DFT results

- Ba3OS2 (P-3m1), P3m1 order with 17% unlike pairs: r2SCAN0 (remark: doubtful: it includes the strain energy of another functional's geometry) energy difference ΔE with respect to the P-3m1 arrangement having 33% dissimilar-atom pairs -1.518 meV/atom